Simulation summary

With r2SCAN with semicore states, we obtain for a Ga atom (bonded to 4 O at 1.80 to 1.92 Å) (the higher in coupling of 2 such) in amorphous InGaZnO4 (cooled at 270 K/ps) (defect-free, quenched sample 2) (remark: such values missed their lab check; a learned potential made the glass) a C_Q (e²qQ/h) of ⁷¹Ga of 17.7 MHz.